compound & space group & system & functional & result \\
\hline
Ag2 Au1 S4 Ti1 Tl1 & P-42m, no. 111 & - & r²SCAN & theoretical lowest direct bandgap 1.959 eV \\
Li2 O3 Pt1 & C2/m, no. 12 & +2.25% uniaxial strain along [100], other dimensions held & r²SCAN & E_strained − E_unstrained 3.310 meV per atom; uniaxial tensile stress (negative in compression) 5.011 GPa \\